Task: estimate the PET-OMAD-S (machine-learned potential) result for HgInSbSe (R3m).
Answer: formation energy -0.2 eV/atom